compound  space group  case  measured  method  remark  result
La$_6$RhZn$_2$  P$\bar{6}$2m  neutral zinc monovacancy ($\mathrm{V_{Zn}}$), 27-atom cell, from the pure elements  -  HSE  doubtful: it includes the strain energy of another functional's geometry  defect formation energy 1.09 eV
PdCu2Sn2  P-6m2  -  -  GGA-PBEsol  -  D(E) averaged from about 0.4 eV below to about 0.4 eV above E$_F$ 0.310 states/eV per atom
LiFeMoO$_4$Cl  P2$_1$/m  -  -  HSE  doubtful  theoretical width of the largest electronic gap close to E$_F$ 2.652 eV
Sr$_2$MgPd$_4$Sb$_3$  P$\bar{4}$m2  neutral palladium monovacancy ($\mathrm{V_{Pd}}$) (site 1 of 3), 30-atom cell, from the pure elements  -  r²SCAN  -  defect formation energy 1.12 eV
Nb$_2$Si$_3$C$_5$  P3m1  -  -  PET-OMAD-S (machine-learned potential)  -  Voigt–Reuss–Hill shear modulus 80.29 GPa; Hill-averaged Young's modulus 212.2 GPa; c$_{11}$ 345.4 GPa; c$_{12}$ 104.5 GPa; c$_{13}$ 123.3 GPa; c$_{33}$ 397.8 GPa
ZrMnZn3Cu  R3m  -  -  PET-OMat-S (machine-learned potential)  -  Voigt–Reuss–Hill shear modulus 52.25 GPa; Hill-averaged Young's modulus 133.5 GPa; maximum zone-centre phonon frequency ω$_{max}$ of the modelled cell 313.4 cm^-1; energy relative to the composition-weighted average of ZrMnZn$_4$ and ZrMnCu$_4$ in their F$\bar{4}$3m forms -29.77 meV/atom; Poisson's ratio (Voigt–Reuss–Hill average) 0.278; polycrystalline longitudinal sound velocity 4.746 km/s
Pd$_6$SnSb$_2$  P$\bar{6}$2m  (10$\bar{1}$0) surface plane, 19.3 Å film  -  MS-PBEl  -  work function Φ 4.48 eV
Zr$_2$IrPtSi$_2$  Pmn2$_1$  neutral platinum-on-silicon antisite ($\mathrm{Pt_{Si}}$) (next to 3 Ir, 1 Pt and 5 Zr), 24-atom cell  -  r²SCAN  -  D(E) averaged from about 0.4 eV below to about 0.4 eV above E$_F$ 0.495 states/eV per atom
Ta$_5$Mn$_4$Rh  P4/mmm  (101) surface plane, 11.8 Å film  -  vdW-DF-cx  doubtful: it includes the strain energy of another functional's geometry  surface energy γ 3.62 J m-2
SrBiVO5  P-1  -  -  MS1  -  theoretical width of the largest electronic gap close to E$_F$ 3.213 eV; theoretical energy gap between occupied and unoccupied states 3.213 eV
Mn2Ge  I4/mmm  Fe substituting for Mn (12-fold site), 5% Fe  -  GGA-PBEsol  -  lattice constant a 3.519 Å; c-axis length 12.32 Å; average distance from the dopant site to its 12 nearest neighbors 2.545 Å; lattice volume change on a per-atom basis 0.412 %
LuBiO$_4$  P2/c  (001) surface plane, 10.8 Å film  -  vdW-DF2  -  ionization potential 7.51 eV
CrIr$_2$  P$\bar{6}$2m  (10$\bar{1}$0) surface plane, 18.5 Å film  -  r²SCAN  doubtful: it includes the strain energy of another functional's geometry  surface energy γ 2.23 J m-2
ZrTi$_2$Pt$_9$  P$\bar{3}$m1  -  -  WC  doubtful: it includes the strain energy of another functional's geometry  energy relative to the composition-weighted average of TiPt$_3$ and ZrPt$_3$ in their Pm$\bar{3}$m forms 9.669 meV/atom
SnSiS$_2$Se$_2$  P$\bar{1}$  -  -  HSE06+D3  -  atomic volume 22.9 Å^3/atom
BaCu$_2$Al  P6$_3$/mmc  (10$\bar{1}$0) surface plane, 3.7 Å film  -  r²SCAN  -  surface energy γ 1.14 J m-2
Y$_3$Cu$_4$Zn$_2$  C2/m  (110) surface plane, 3.9 Å film  -  r²SCAN  -  work function Φ 2.94 eV
Ca$_2$Zn$_2$In  P4/mbm  neutral calcium monovacancy ($\mathrm{V_{Ca}}$), 30-atom cell, from the pure elements  -  MACE-MPA-0 (machine-learned potential)  -  defect formation energy 1.90 eV
MgTiAu$_4$  -  (010)-cut slab, about 9 Å thick ({001} on the underlying tetragonal axes), with Ag for the outermost Au  -  r²SCAN  -  work function Φ 4.43 eV
Sc4HfRu  P4/mmm  -  -  r²SCAN  -  atomic volume 21.9 Å^3/atom
TaSi$_3$C$_4$  Amm2  neutral tantalum monovacancy ($\mathrm{V_{Ta}}$), 32-atom cell  -  HSE  -  D(E) averaged from about 0.4 eV below to about 0.4 eV above E$_F$ 0.059 states/eV per atom
Sr$_2$Pt$_5$Ag$_5$  Pmmm  substitutional aluminum on the platinum site ($\mathrm{Al_{Pt}}$) (next to 5 Ag and 3 Pt), 1 in 10  -  GGA-PBEsol  -  substitution energy E$_{sub}$ -0.86 eV
MnAuSe$_4$  P2/m  substitutional cadmium on the manganese site ($\mathrm{Cd_{Mn}}$), 12.5% Cd  -  GGA-PBEsol  -  D(E) averaged from about 0.4 eV below to about 0.4 eV above E$_F$ 0.395 states/eV per atom; degree of spin polarisation around E$_F$ -41.90 %; total spin moment per cell 14.8 Bohr magnetons; max. atomic spin moment m$_s$ 2.364 Bohr magnetons
Ta$_2$Mo  P4/nmm  substitutional manganese on the molybdenum site ($\mathrm{Mn_{Mo}}$), 1 in 8  -  GGA-PBEsol  -  D(E) averaged from about 0.4 eV below to about 0.4 eV above E$_F$ 0.888 states/eV per atom
1T-titanium diselenide  P$\bar{3}$m1  -  -  TPSS  -  D(E) averaged from about 0.4 eV below to about 0.4 eV above E$_F$ 0.338 states/eV per atom
Sc2In3N5  R3m  (11-20) surface, 7.0 Å film  -  HSE  -  surface energy γ 1.53 J m-2
Sr$_3$Ni$_4$Ge$_4$  I$\bar{4}$3m  neutral strontium monovacancy ($\mathrm{V_{Sr}}$), 33-atom cell, from the pure elements  -  optB86b-vdW  doubtful: it includes the strain energy of another functional's geometry  defect formation energy 2.13 eV
Co$_5$Pt$_7$  Cm  substitutional nickel on the cobalt site ($\mathrm{Ni_{Co}}$) (site 4 of 5), 1 in 15  -  r2SCAN+rVV10  -  D(E) averaged from about 0.4 eV below to about 0.4 eV above E$_F$ 0.823 states/eV per atom; degree of spin polarisation around E$_F$ -47.79 %; total spin moment per cell 36.74 Bohr magnetons; max. atomic spin moment m$_s$ 2.223 Bohr magnetons
Ta$_2$Ga  I4/mmm  -  -  r²SCAN  -  theoretical band-gap energy 0.00 eV
Ti$_3$TaRu$_2$  P4/mmm  (110) surface plane, 4.3 Å film  -  GGA-PBEsol  -  work function Φ 4.27 eV
tetragonal rutile tin dioxide  -  substitutional cobalt on the tin site ($\mathrm{Co_{Sn}}$), 1 in 8  undoped SnO2 (rutile, P42/mnm): band gap = 3.7 eV  DD-r2SCANH  -  theoretical width of the largest electronic gap close to E$_F$ 2.191 eV; theoretical energy gap between occupied and unoccupied states 2.191 eV; total spin moment per cell 1 Bohr magnetons; max. atomic spin moment m$_s$ 1.239 Bohr magnetons
Ti$_8$N$_4$O  P$\bar{4}$m2  substitutional chlorine on the nitrogen site ($\mathrm{Cl_{N}}$) (site 2 of 3), 1 in 8  -  r²SCAN  doubtful  substitution energy E$_{sub}$ 4.13 eV